Crystal & Symmetry & System & Method & Remark & Result \\
\hline
Ge4SeS3 & P-1 & Hf on Ge's site, an ordered alloy, on the 2i site with 3 S neighbours at a mean 2.44 Å & DD-RSH-CAM & a further charge may be stable & q_max (stable charge states) 2 e; lowest stable defect charge state 0.00 e \\
free-standing ZrO2 slab (parent phase: polar orthorhombic Pca21, orientation: (101), cation layers: 8) & - & polar axis c, with 3 × (O replaced by NH) on each face per 37 Å² cell & r2SCAN+rVV10 & not checked against measurements; it may have no barrier to the lower form; only metastable & cation layer 1 effective coordination number (layers numbered from the +P face) 4.8; cation layer 2 effective coordination number (layers numbered from the +P face) 6.1; cation layer 3 effective coordination number (layers numbered from the +P face) 6.3; cation layer 4 effective coordination number (layers numbered from the +P face) 6.1; cation layer 5 effective coordination number (layers numbered from the +P face) 6.0; cation layer 6 effective coordination number (layers numbered from the +P face) 6.6 \\
4H-SiC & P63mc & Al on Si's site next to Sc on Si's site, in its lowest form at each charge & HSE & the spin is unsure; not checked against measurements & formation energy change ΔE_form of the defect in charge state 0 for a -1.5% hydrostatic change in cell volume 269 meV; formation energy change ΔE_form of the defect in charge state 0 for a +1.5% hydrostatic change in cell volume -265 meV; change in defect formation energy at -2% biaxial strain in the (001) plane for charge state 0 756 meV; change in defect formation energy at +2% biaxial strain in the (001) plane for charge state 0 -799 meV; formation enthalpy change of the defect in charge state 0 with uniaxial loading along [100] to -1% strain, preferred orientation 141 meV; formation enthalpy change of the defect in charge state 0 with uniaxial loading along [100] to +1% strain, preferred orientation -165 meV \\
reaction Hf(NH2)Cp2Cl* + H* → Hf(NH2)Cp2* + HCl* on Hf/N-terminated HfN(100) & - & - & harmonic transition-state theory on r2SCAN+rVV10//rev-vdW-DF2 & the same calculation in rev-vdW-DF2 missed its lab check on barriers; the path may rise further; the barrier may be far too high, as the path may not begin at the reactant's lowest pose; only an estimate, as no saddle converged; a reactant or product has no intact minimum & log10(kf/s⁻¹) at 200 °C, per site at unit coverages -34.5; log10(kf/s⁻¹) at 300 °C, per site at unit coverages -26.0; log10(kf/s⁻¹) at 400 °C, per site at unit coverages -20.1 \\